KCrAs2Se7 (C2) by r2SCAN -> site magnetic moment (max.) 2.84 μB, magnetization 0.00 T, energy of the lowest non-ferromagnetic order relative to the ferromagnetic state -5 meV per magnetic atom
alpha-potassium holmium tungstate by HSE06 -> V/N 13.1 Å^3/atom